Computed values

r2SCAN meta-GGA gives Pt₃Gd [Pm-3m, No. 221] a mean Bader effective charge QB of Gd of 1.65 e and a mean Bader effective charge QB of Pt of -0.55 e. r2SCAN+rVV10 predicts that YbCaAsBr [R3m, No. 160] has a Ca 3d projected DOS at the Fermi level (states/eV per Ca atom) of 0.011, an Yb 5d projected DOS at the Fermi level (states/eV per Yb atom) of 0.010, an Yb 4f projected DOS at the Fermi level (states/eV per Yb atom) of 1.46, an As 4s projected DOS at the Fermi level (states/eV per As atom) of 0.00, an As 4p projected DOS at the Fermi level (states/eV per As atom) of 0.009 and a Br 4p projected DOS at the Fermi level (states/eV per Br atom) of 0.002.